Computed values

r2SCAN molecular dynamics gives the recoil ejection of Mo from the surface of initially adsorbate-free Mo(110) slab with H added at an areal density of 10.7 nm⁻² (outward normal kick of 8.651 eV, Mo site with 10 Mo-Mo and 3 Mo-H bonds to the surface, 1.06 Å down from the uppermost atom, 0.84 nm² surface cell at 0 K, one trajectory) a magnetic moment from the spin density inside the Mo's atomic spheres at a simulation time of 13.95 fs of 0.00 μB, a magnetic moment from the spin density inside the Mo's atomic spheres at a simulation time of 27.15 fs of 2.09 μB, a magnetic moment from the spin density inside the Mo's atomic spheres at a simulation time of 42.55 fs of 2.74 μB, a magnetic moment from the spin density inside the Mo's atomic spheres at a simulation time of 57.95 fs of 3.44 μB, a magnetic moment from the spin density inside the Mo's atomic spheres at a simulation time of 77.75 fs of 3.92 μB and a magnetic moment from the spin density inside the Mo's atomic spheres at a simulation time of 104.15 fs of 4.28 μB.

RPBE ΔSCF on r2SCAN+rVV10 geometries gives a surface Al atom (bonded to 6 Al, and to C of the adsorbate; 0.6 Å above the adsorbate-free surface's top heavy atom) beside the adsorbed product of the step AlMe2(OiPr) → AlMe(OiPr)* + Me* on pristine aluminum (111) substrate (surface concentration Γ = 0.91 nm⁻²) (remark: its lab check passed, but had no case like this; the product may have lower forms) a BE(Al 2p3/2) relative to the Fermi edge with single-line experimental calibration of 72.60 eV and an Al 2p3/2 relative binding energy (substrate line set to zero) of -0.05 eV.

transition-state theory on HSE06-D3(BJ)//r2SCAN+rVV10 gives the reaction Si2H5* + H* → SiH2* + SiH4(g) (elimination from an adsorbed fragment; the group's SiH3 leaves with the other site's H) at two bonded surface atoms (Ge-Si2H5 and Ge-H) on otherwise H-saturated Ge(110) (lateral cell area of 1.36 nm²) (remark: not checked against measurements) a log10 of k in 1/s for the activated step at a temperature of 300 °C of -5.7, a log10 of k in 1/s for the activated step at a temperature of 400 °C of -2.8 and a log10 of k in 1/s for the activated step at a temperature of 500 °C of -0.7.

r2SCAN+rVV10//rev-vdW-DF2 gives the reaction SiF4* → SiF3* + F* on Si-terminated IrSi(011) (axes b < a < c) precovered with 5.1 Cl per nm² (1.57 nm² cell) (remark: the same calculation in rev-vdW-DF2 missed its lab check on clean surfaces' barriers; the layer rearranges into a higher form than its reference, and a lower one may exist) an E_a from the adsorbed reactant of 1.32 eV, a reverse reaction barrier with respect to separately adsorbed products of 1.35 eV, a transition-state energy relative to the gas-phase reactant of 1.02 eV and a transition-state destabilization relative to the clean surface, both energies referenced to the gas (positive = less stable) of 0.83 eV.

rev-vdW-DF2//r2SCAN+rVV10 predicts that the reaction Al* + 3 F* + CF3COOH(g) → Al vacancy + AlF2(CF3COO)(g) + HF(g) at a top Al atom (originally bonded to 6 F) on 6-coordinate surface site on α-AlF3(01-12) (A = 1.92 nm² per surface cell) (remark: r2SCAN+rVV10 missed its lab check on which materials etch) has an energy change of the overall reaction per etched atom of 4.66 eV.

r2SCAN with semicore states predicts that an In atom (bonded to 6 O at 2.09 to 2.46 Å) in In2O3 with an amorphous structure (sample 7, generated by quenching, no defect introduced) (remark: such values missed their lab check, which had only other elements; a learned potential made the glass) has a ¹¹⁵In quadrupole coupling C_Q (eQV_zz/h) of -116 MHz.

PBE0-D3(BJ)/SMD//B3LYP-D4 predicts that the aqueous cleavage of the Si-N bond of SiCl(OH)2-NHSiH3 (a cluster model of nitride with leftover Cl) by HO2⁻ (keeping its O-O bond) (3 extra explicit H2O, [etchant] = 1 M, associative pathway) (remark: this method missed its lab check) has a G_rel of the reactant complex (RC) at 25 °C, with the infinitely separated reactants set to zero of -30.6 kJ/mol, a Gibbs free energy of the first transition state (Si-O bond formation) relative to the separated reactants at 25 °C of 18.6 kJ/mol, a free energy of intermediate 1 (adduct) at 25 °C with respect to the separated reactants of -25.6 kJ/mol, a ΔG of TS2 vs. separated reactants (H transfer, 25 °C) of 23.9 kJ/mol, a Gibbs free energy of the second intermediate (adduct) relative to the separated reactants at 25 °C of -0.6 kJ/mol and a Gibbs energy ΔG of transition state 3 (hydrogen transfer step) with respect to infinitely separated reactants at 25 °C of 20.9 kJ/mol.

transition-state theory on RPBE with r2SCAN+rVV10's prefactor gives a single Au atom adsorbed at the B step edge (triangular microfacet) of Zn(0001) (remark: the same calculation in r2SCAN+rVV10 missed its lab check on barriers; the adatom is metastable, as it's lower once it enters or rearranges the surface; the prefactor is assumed, and may be tenfold off; only a scale, as the barrier is under 3 kT) a Γ_ex per path for step descent at 25 °C of 8.1e+10 s⁻¹, a Γ_ex per path for step descent at 100 °C of 1.4e+11 s⁻¹, a Γ_ex per path for step descent at 250 °C of 2.7e+11 s⁻¹ and a Γ_ex per path for step descent at 400 °C of 3.8e+11 s⁻¹.

DD-PBE0 predicts that Cl interstitial in an amorphous In-Zn mixed oxide (In:Zn = 1:3 by moles of metal) (electron chemical potential at the CBM, ½Cl2 as the reservoir) (remark: a learned potential made the glass; not checked against measurements) has a standard deviation of the defect formation energy across sites (q = -1) of 0.24 eV.

DD-PBE0 on HSE06 geometries predicts that Zn_Sn in rutile SnO2 [P42/mnm] (charge -1, spin 1/2, about Cs symmetry, nucleus: Zn with 6 O at 2.01 to 2.28 Å, part of the defect, 2.28 Å from the atom with the most spin) has a ⁶⁷Zn quadrupolar coupling constant C_Q of 10.4 MHz and a local spin population from Voronoi analysis of -0.003 electrons.

transition-state theory with Eckart tunneling on PW6B95-D3(BJ)//ωB97X-D3(BJ) predicts that the gas-phase abstraction Mo((CH3)3CN)2Cl2 + H → Mo(CH3C(CH2)(CH3)N)((CH3)3CN)Cl2 + H2 (remark: not checked against measurements) has a log₁₀[k_∞(100 °C)/(cm³ molec⁻¹ s⁻¹)] of -15.2, a log₁₀[k_∞(200 °C)/(cm³ molec⁻¹ s⁻¹)] of -14.3, a log₁₀[k_∞(300 °C)/(cm³ molec⁻¹ s⁻¹)] of -13.6 and a log₁₀[k_∞(400 °C)/(cm³ molec⁻¹ s⁻¹)] of -13.1.

PBEsol predicts that polar Pca2₁ Hf0.5Zr0.5O2 containing Pr on 6.25% of cation sites together with compensating O-site vacancies on 1.56% of O sites (zero stress, single Hf15Zr15Pr2O63 SQS, homogeneous polarization switching via the tetragonal phase) (remark: the same calculation in r2SCAN+rVV10 missed its lab check; the tetragonal structure is distorted; real films switch at far lower fields) has a theoretical intrinsic coercivity from the steepest slope of the polarization-reversal path, forward of 11.8 MV/cm and a backward-switching intrinsic E_c, from the steepest gradient of the energy–polarization path of 9.9 MV/cm.